DFT results

Formula; Symmetry; System; Theory; Surface energy [J/m2]
S2SnZn; P63mc; (10-11) face; r2SCAN; 0.30
BeP2Si; Pna21; (011) face; r2SCAN; 1.24
Ag2O8P2Zr; P-3; (10-11) face; r²SCAN+rVV10; 0.62
GeSSe; C2; (001) face; r2SCAN; 0.26
uzonite (As4S5); -; (101) face; r²SCAN+rVV10; 0.21
ordered Hg0.25Cd0.75Te; P-43m; (100) face; r²SCAN+rVV10; 0.34
NbSbF10; P-1; (001) surface; r²SCAN+rVV10; 0.12
N5Sc2YZr2; R3m; (10-17) face; r2SCAN; 1.76